| Compound | System | Method | Remark | Result |
|---|---|---|---|---|
| amorphous SiO2 with 4.1 OH/nm² | reaction O-H* + RuCp2 → O-Ru(C5H5)* + CpH (RuCp2 = bis(cyclopentadienyl)ruthenium) at a full inhibitor layer of acetic acid (bound by AcOH + OH* → C2H3O2* + H2O; 3.4 per nm²), less one molecule per cell,, at a gas pressure of 10 Pa, in a 1.45 nm² simulation cell | transition-state theory on ωB97M-V//r2SCAN+rVV10 | not checked against measurements; one patch of a glass that a learned potential made; the slab has a lower form; with estimated vibrations | activation energy for reaction out of the adsorbed state from the Arrhenius equation at 250 °C 2.58 eV; decadic logarithm of the rate coefficient in s⁻¹ for reaction out of the adsorbed state at 250 °C -13.3; log10 of the rate constant of the reverse reaction in s⁻¹ at 250 °C 2.6; Arrhenius desorption energy E_des of the gaseous product, T = 250 °C 1.05 eV; log10 of the desorption rate constant of the gaseous product in s⁻¹ at 250 °C 7.9; log10 γ (γ = reaction probability per collision) at 250 °C -23.9 |
| clean W(110) | reaction HfCp(NMe2)3 → C11H22HfN3* + H* (by C-H scission; HfCp(NMe2)3 = (cyclopentadienyl)tris(dimethylamido)hafnium) at a full inhibitor layer of 1,2,4-triazole (bound by triazole → C2H3N3*; 2.7 per nm²), less one molecule per cell,, at a gas pressure of 10 Pa, in a 1.48 nm² simulation cell | transition-state theory on r2SCAN+rVV10 | not checked against measurements; with estimated vibrations | activation energy for reaction out of the adsorbed state from the Arrhenius equation at 250 °C 0.61 eV; log10 of the first-order pre-exponential factor for reaction of the adsorbed species in s⁻¹ at 250 °C 13.1; decadic logarithm of the rate coefficient in s⁻¹ for reaction out of the adsorbed state at 250 °C 7.2; log10 of the rate constant of the reverse reaction in s⁻¹ at 250 °C -1.4; log10 γ (γ = reaction probability per collision) at 250 °C 0.0 |
| NH2/NH-terminated amorphous Si3N4 (4.3 NH2/nm², 4.3 NH/nm²) | reaction [C5H7O2]* + MoCl5 → Cl* + [C5H7O2]MoCl4 at a full inhibitor layer of acetylacetone (enol) (bound by Hacac + NH2* → C5H7O2* + NH3; 3.4 per nm²), at a gas pressure of 10 Pa, in a 1.16 nm² simulation cell | transition-state theory on r2SCAN+rVV10 | not checked against measurements; a higher saddle may lie on the way; from a constrained structure, not a true saddle; its edge-sharing tetrahedra may be unusually reactive; one patch of a glass that a learned potential made; the slab has a lower form; with estimated vibrations | activation energy for reaction out of the adsorbed state from the Arrhenius equation at 400 °C 4.12 eV; log10 of the first-order pre-exponential factor for reaction of the adsorbed species in s⁻¹ at 400 °C 13.2; decadic logarithm of the rate coefficient in s⁻¹ for reaction out of the adsorbed state at 400 °C -17.7; log10 of the rate constant of the reverse reaction in s⁻¹ at 400 °C -7.9; log10 γ (γ = reaction probability per collision) at 400 °C -25.9 |
| clean Ru(0001) | reaction Hf(MeCp)2Me(OMe) → C14H19HfO* + H* (by C-H scission; Hf(MeCp)2Me(OMe) = methoxo(methyl)bis(methylcyclopentadienyl)hafnium) at a full inhibitor layer of 3-hexyne (bound by hexyne → C6H9* + ½ H2; 3.2 per nm²), at a gas pressure of 10 Pa, in a 1.57 nm² simulation cell | transition-state theory on rev-vdW-DF2//r2SCAN+rVV10 | not checked against measurements; with estimated vibrations | activation energy for reaction out of the adsorbed state from the Arrhenius equation at 250 °C 1.96 eV; decadic logarithm of the rate coefficient in s⁻¹ for reaction out of the adsorbed state at 250 °C -8.4; log10 γ (γ = reaction probability per collision) at 250 °C -22.0 |
| amorphous Al2O3 with 7.2 OH/nm² | reaction [C6H13S]* + MoCl5 → Cl* + [C6H13S]MoCl4 at a full inhibitor layer of hexanethiol (bound by HexSH + OH* → C6H13S* + H2O; 4.5 per nm²), less one molecule per cell,, at a gas pressure of 10 Pa, in a 1.11 nm² simulation cell | transition-state theory on HSE06-D3(BJ)//r2SCAN+rVV10 | not checked against measurements; a higher saddle may lie on the way; from a constrained structure, not a true saddle; one patch of a glass that a learned potential made; the products lie above the transition state; the slab has a lower form; the top may be a constrained point on the way into the layer; with estimated vibrations | activation energy for reaction out of the adsorbed state from the Arrhenius equation at 400 °C 0.10 eV; decadic logarithm of the rate coefficient in s⁻¹ for reaction out of the adsorbed state at 400 °C 9.6; log10 γ (γ = reaction probability per collision) at 400 °C -1.3 |
| amorphous HfO2 with 6.7 OH/nm² | reaction O-H* + MoOF4 → O-MoOF3* + HF, at a gas pressure of 10 Pa, in a 1.19 nm² simulation cell | transition-state theory on rev-vdW-DF2//r2SCAN+rVV10 | this method missed its lab check on sticking probabilities; includes a rearrangement of the surface; one patch of a glass that a learned potential made; the adsorbed molecule has a nearly broken bond; the products lie above the transition state; the saddle covers only part of the step | activation energy for reaction out of the adsorbed state from the Arrhenius equation at 250 °C 0.77 eV; decadic logarithm of the rate coefficient in s⁻¹ for reaction out of the adsorbed state at 250 °C 5.4 |